First-principles data

According to HSE06 on r2SCAN geometries, an O atom (bonded to 1 Ga and 3 Zn; 3.15 Å from the defect) at interstitial H (charge +1; as a hydroxyl; nearest metals Ga at 2.3 Å, Zn at 2.6 Å, Ga at 2.7 Å, Zn at 2.9 Å and Zn at 3.1 Å) in amorphous Ga-Zn oxide (Ga:Zn = 1:5) (remark: such values missed their lab check; a learned potential made the glass) has a ¹⁷O C_Q of 2.35 MHz.

According to r2SCAN meta-GGA, an O atom (bonded to 1 In and 2 Ga at 1.84 to 2.17 Å) in amorphous indium gallium oxide with an atomic In:Ga ratio of 1:1 (undefected host, quenched structure no. 3) (remark: such values missed their lab check; a learned potential made the glass) has a ¹⁷O C_Q of 4.37 MHz and an asymmetry parameter η of the electric field gradient tensor of 0.28.

According to LAK on r2SCAN geometries, an O atom (bonded to 2 In and 2 Zn; 3.75 Å from the defect) at interstitial H (charge -1; as a hydroxyl; nearest metals Zn at 2.4 Å, Zn at 2.5 Å, Zn at 2.5 Å, Ga at 2.7 Å and In at 2.8 Å) in amorphous In-Ga-Zn oxide (In:Ga:Zn = 5:1:6) (remark: such values missed their lab check; a learned potential made the glass; it may ionize in a larger cell; metals trap two of the electrons, and in HSE06 such forms are almost never as stable as charge +1; includes a lasting rearrangement of the glass) has a ¹⁷O C_Q of 1.39 MHz.

At the HSE06 on r2SCAN geometries level, an O atom (bonded to 3 Ga; to 2 Ga and 1 Zn without the defect; 1.52 Å from the defect) at an O vacancy holding one H (charge +1; as H on metal; the missing O was bonded to 3 Ga; nearest metals Ga at 1.6 Å, Ga at 2.1 Å, Ga at 2.7 Å, Ga at 2.8 Å and In at 3.3 Å) in amorphous InGaZnO4 (cooled at 3 K/ps) (remark: such values missed their lab check; a learned potential made the glass; includes a lasting rearrangement of the glass) shows a ¹⁷O C_Q of 5.58 MHz.

At the HSE06 on r2SCAN geometries level, an O atom (bonded to 2 In and 2 Ga at 1.87 to 2.57 Å) in amorphous indium gallium oxide with an atomic In:Ga ratio of 1:5 (undefected host, quenched structure no. 2) (remark: such values missed their lab check; a learned potential made the glass) shows a ¹⁷O C_Q of 3.48 MHz.

At the LAK on r2SCAN geometries level, an O atom (bonded to 3 Ga; 2.71 Å from the defect) at interstitial H (charge +1; as a hydroxyl; nearest metals Ga at 2.4 Å, Zn at 2.5 Å, Ga at 2.9 Å, In at 3.0 Å and In at 3.0 Å) in amorphous indium gallium zinc oxide with an atomic ratio of In:Ga:Zn = 1:3:2 (remark: such values missed their lab check; a learned potential made the glass) shows a ¹⁷O C_Q of 5.63 MHz.

At the LAK on r2SCAN geometries level, an O atom (bonded to 3 In; 3.76 Å from the defect) at interstitial H (charge -1; as a hydroxyl; nearest metals In at 2.2 Å, In at 2.4 Å, In at 2.5 Å, In at 3.0 Å and In at 3.4 Å) in amorphous In2O3 (remark: such values missed their lab check; a learned potential made the glass; it may ionize in a larger cell; metals trap two of the electrons, and in HSE06 such forms are almost never as stable as charge +1) shows a ¹⁷O C_Q of 4.19 MHz.

According to r2SCAN meta-GGA, an O atom (bonded to 2 In and 1 Ga; to 2 In and 2 Ga without the defect; 2.57 Å from the defect) at an O vacancy holding one H (charge -1; as H on metal; the missing O was bonded to 3 In and 1 Ga; nearest metals In at 2.1 Å, Ga at 2.2 Å, In at 2.5 Å, In at 2.7 Å and In at 3.7 Å) in amorphous In-Ga oxide (In:Ga = 3:1) (remark: such values missed their lab check; a learned potential made the glass; it may ionize in a larger cell; metals trap two of the electrons, and in HSE06 such forms are almost never as stable as charge +1) has a ¹⁷O C_Q of 5.47 MHz and an asymmetry parameter η of the electric field gradient tensor of 0.41.

At the HSE06 on r2SCAN geometries level, an O atom (bonded to 1 In, 1 Ga and 2 Zn; 3.16 Å from the defect) at an O vacancy holding one H (charge +1; as H on metal; the missing O was bonded to 1 In, 1 Ga and 2 Zn; nearest metals Zn at 1.9 Å, Zn at 1.9 Å, In at 2.3 Å, Ga at 2.9 Å and Ga at 3.6 Å) in amorphous indium gallium zinc oxide with an atomic ratio of In:Ga:Zn = 1:1:2 (remark: such values missed their lab check; a learned potential made the glass) shows a ¹⁷O C_Q of 4.12 MHz.

According to HSE06 on r2SCAN geometries, an O atom (bonded to 1 In, 1 Ga and 1 Zn at 1.82 to 2.16 Å) in amorphous indium gallium zinc oxide with an atomic ratio of In:Ga:Zn = 1:1:4 (undefected host, quenched structure no. 3) (remark: such values missed their lab check; a learned potential made the glass; the sign means little, as η is near 1) has a ¹⁷O C_Q of 5.11 MHz.

According to r2SCAN meta-GGA, an O atom (bonded to 2 In and 1 Ga at 1.95 to 2.13 Å) in amorphous indium gallium zinc oxide with an atomic ratio of In:Ga:Zn = 2:2:1 (undefected host, quenched structure no. 8) (remark: such values missed their lab check; a learned potential made the glass) has a ¹⁷O C_Q of 3.09 MHz and an asymmetry parameter η of the electric field gradient tensor of 0.65.

At the r2SCAN meta-GGA level, an O atom (bonded to 2 In and 2 Zn; 3.34 Å from the defect) at interstitial H (charge -1; as H on metal; nearest metals Zn at 1.6 Å, Zn at 1.8 Å, In at 2.6 Å, In at 2.8 Å and Zn at 3.2 Å) in amorphous In-Zn oxide (In:Zn = 1:1) (remark: such values missed their lab check; a learned potential made the glass; usually not the lowest form at this charge; includes a lasting rearrangement of the glass) shows a ¹⁷O C_Q of 2.30 MHz and an asymmetry parameter η of the electric field gradient tensor of 0.02.